Calculated properties

r2SCAN ΔSCF on r2SCAN+rVV10 geometries run on hydroxylated anatase TiO2(001), with 4.7 terminal OH per nm², Mo atom (in ClMoO2; bonded to 2 O and Cl, and to 2 O of the surface) of the adsorbed product of the step O-H* + MoO2Cl2 → O-MoO2Cl* + HCl, coverage 0.78 per nm² (remark: not checked against measurements; the real surface's full reconstruction is left out; the product may have lower forms; less sure for a transition metal in a compound) finished: Mo 3d5/2 initial-state CLS (vs. Mo bonded to 2 O and 2 Cl in gas-phase MoO₂Cl₂) = 0.44 eV